First-principles data

Na2CeF6 [P321] by r2SCAN meta-GGA → D_calc 4.43 g cm⁻³, decomposition energy (negative if stable) -38 meV atom⁻¹, atomisation energy per atom 4.86 eV/atom
LiNi2FeO4 [I4/mmm] by r2SCAN meta-GGA → computed energy gap 1.55 eV
Sr2CmTaO6 [R3] by HSE06 hybrid DFT → computed energy gap 4.73 eV
SrMn2Sb2 [P-3m1] by r2SCAN+rVV10 → net magnetic moment μ 0.00 μ_B/atom
PbSnF8 [I-4m2] by r2SCAN+rVV10 → net magnetic moment μ 0.00 μ_B/atom
YBeNS [P63mc] by r2SCAN+rVV10 → formation energy -1.70 eV/atom
LiFeAsO4 [Pc] by r2SCAN+U → D_calc 3.58 g cm⁻³
RaB2C2 [P4/mbm] by r2SCAN meta-GGA → formation energy -0.19 eV/atom
LaLuSe3 [Cmcm] by vdW-DF3-opt2 → D_calc 6.97 g cm⁻³, decomposition energy (negative if stable) -15 meV atom⁻¹
Nd2MgSiO6 [Fm-3m], no spin by GGA-PBE → formation energy -3.03 eV/atom
TlInCl2 [P-1] by r2SCAN+rVV10 → formation energy -1.11 eV/atom
MnRh2H [Pnma] by r2SCAN meta-GGA → volume per atom 11.0 A^3/atom